compound	space group	functional	bulk modulus [GPa]
CoFNdSi	P4/nmm, tetragonal	r²SCAN	127
Ge₂K₂O₇Zr	C2/c, monoclinic	r2SCAN+rVV10	72
C₃GeTa₄	P6₃/mmc, hexagonal	r²SCAN	264
BrClP₂Zn₄	I4̄2m, tetragonal	r2SCAN+rVV10	54
silver zinc aluminum telluride (AgZn₂AlTe₄)	I4̄2m, tetragonal	r2SCAN+rVV10	51
Bi₃S₆Sb	P2₁/m, monoclinic	r2SCAN+D4	38
Al₃Be₂Li₃Mg₂S₁₀	P2₁, monoclinic	r²SCAN	59
HfO₄Te	Pna2₁, orthorhombic	r²SCAN	95